First-principles data

Q: What does r2SCAN meta-GGA give for Ca₂AgSn₂ (space group C2/m)?
A: The mean Bader basin volume (Ca) is 15.7 Å³, the mean Bader basin volume (Ag) is 27.3 Å³ and the mean Bader basin volume (Sn) is 38.3 Å³.

Q: What does r2SCAN meta-GGA give for Mg4NiRh (space group P4/mmm)?
A: The mean Bader basin volume (Mg) is 7.2 Å³, the mean Bader basin volume (Ni) is 35.0 Å³ and the mean Bader basin volume (Rh) is 36.8 Å³.